compound & symmetry & system & method & remark & result \\
\hline
(110) spinel Cr2CoO4 surface & Fd-3m & outermost layer a half-occupied layer of O, subsurface a half-occupied layer of Cr, a half-occupied layer of O and CoCrO2, from the bulk band edges & r2SCAN+U & - & electron affinity (EA) 3.32 eV \\
YTi0.875V0.125O3 & Pnma & random solid solution & r2SCAN+U & - & alloy formation energy relative to the end members -0.3 meV per atom; regular-solution coefficient of the mixing energy -0.014 eV per shared site; total spin moment per atom 0.22 μ_B/atom; ρ_calc 5.31 g/cc; relative volume of mixing ΔV_mix/V_Vegard 0.1 % \\
CaZr0.75Rh0.25O3 & Pnma & random solid solution & HSE06 & - & computed band-gap energy 1.28 eV \\
(001) monoclinic HgCu2GeTe2Se2 surface & C2 & outermost layer a half-occupied layer of Hg, subsurface Te & r2SCAN+rVV10 & - & surface energy per unit area 0.50 J/m^2 \\
HfO2 & - & migration of the Ni interstitial, polar orthorhombic, neutral & RPA+ on r2SCAN's orbitals & this method missed its lab check & ΔE_m ([0 0 1] direction) 1.00 eV \\
tetragonal Ba2TeSe2 & I4/mmm & Te monovacancy (V_Te), in the growth that favours it most & r2SCAN+rVV10 with HSE06 band edges & - & formation energy with the Fermi level at midgap 0.84 eV \\
(001) monoclinic CsUO5SeCl surface & P2_1/c & outermost layer O, subsurface Cs, from the bulk band edges & r2SCAN & - & electron affinity (EA) 4.22 eV \\
orthorhombic MgCaGeO4 & Pnma & neutral Mg monovacancy (V_Mg), Mg-rich & r2SCAN & - & unrelaxed E_form 10.55 eV; total magnetic moment change ΔM 2 μ_B \\
(010) orthorhombic Hg2AgBS4 surface & Pmn2_1 & outermost layer S, subsurface Ag & r2SCAN & - & surface energy per unit area 0.26 J/m^2 \\
(001) orthorhombic CuLa surface & Pnma & outermost layer CuLa, subsurface CuLa & r2SCAN & - & surface energy per unit area 1.03 J/m^2 \\
orthorhombic TiNaCsO3 & Cmcm & Cs monovacancy (V_Cs) & r2SCAN with HSE06 band edges & further charges may be stable & E(0/−) - E_VBM 0.86 eV; E_CBM - E(0/−) 4.30 eV \\
calcite-type ScBO3 & - & O monovacancy (V_O) & r2SCAN with HSE06 band edges & - & PL FWHM (300 K, hole capture, initial charge +1) 1.04 eV \\
chalcopyrite SnBeAs2 & - & Sn-site Sb (Sb_Sn) & r2SCAN with HSE06 band edges & - & E(+/0) - E_VBM 0.90 eV; E_CBM - E(+/0) 0.43 eV; E(0/−) - E_VBM 1.16 eV; E_CBM - E(0/−) 0.17 eV \\
FeAl0.733Si0.267 & P4/mmm & random alloy & r2SCAN & - & mean first-shell distance R for Fe–Al pairs 2.49 angstrom; mean first-shell distance R for Fe–Si pairs 2.41 angstrom; mean nearest-neighbour Al–Al distance 2.84 angstrom; mean first-shell distance R for Al–Si pairs 2.84 angstrom; mean nearest-neighbour Si–Si distance 2.99 angstrom \\
Pd0.746Ag0.254 & Fm-3m & random solid solution & r2SCAN & - & V/N 15.5 Å³ per atom \\
Ba2ZrTiO6 & Fm-3m & Ba migration by the interstitial mechanism, charge: 2, path: the easiest that leads in all three directions & r2SCAN on a learned potential's paths & - & migration energy for three-dimensional diffusion 1.07 eV \\
wurtsalt ZrZnN2 & - & Zn-site Li (Li_Zn), in equilibrium with the phases into which the crystal would decompose & r2SCAN with HSE06 band edges & - & formation energy with the Fermi level at midgap 0.69 eV \\
chalcopyrite SnMgP2 & - & neutral Sn monovacancy (V_Sn), Sn-rich & r2SCAN & ends as P on Sn's site beside a vacancy of P & energy of formation 2.24 eV \\
Al2O3 & - & vacancy-assisted diffusion of substitutional Zn on Al sites, corundum, -4 charge state & r2SCAN & The guest and the vacancy have formal charges of one sign, so they may repel, and be kept together only by the definition; this method missed its lab check & ΔE_m ([1 2 -1] direction) 2.43 eV \\
Sr2TiO(PO4)2 & Cc & Ti on Sr's site, site 4a at 0 0.38 0.5 & HSE06 & further charges may be stable & E(2+/+) - E_VBM 2.16 eV; E_CBM - E(2+/+) 2.38 eV; E(+/0) - E_VBM 3.97 eV; E_CBM - E(+/0) 0.56 eV \\
wurtzite ZnO & P6_3mc & O monovacancy neighboring Zn-site Ga (V_O–Ga_Zn) & r2SCAN & - & metastable E(3+/2+) - E_VBM 0.71 eV; metastable E(2+/+) - E_VBM -0.06 eV \\
tetragonal AuAgF4 & I4/mcm & Ag monovacancy (V_Ag) & r2SCAN with HSE06 band edges & further charges may be stable & emission bandwidth at 300 K for electron capture by a center of charge 0 0.33 eV \\
(11-20) trigonal Mg2SeS surface & P3m1 & outermost layer Mg2SeS, subsurface Mg2SeS & r2SCAN & - & surface energy per unit area 0.55 J/m^2 \\
Cd0.114Mg0.886Se & P63mc & random alloy & r2SCAN+rVV10 & - & alloy formation energy relative to the end members 1.0 meV per atom; regular-solution coefficient of the mixing energy 0.019 eV per shared site; ρ_calc 3.58 g/cc; relative volume of mixing ΔV_mix/V_Vegard 0.0 % \\